CsCdAs3O6 [R3]
functional: LDA
average volume per atom: 18.0 Å^3/atom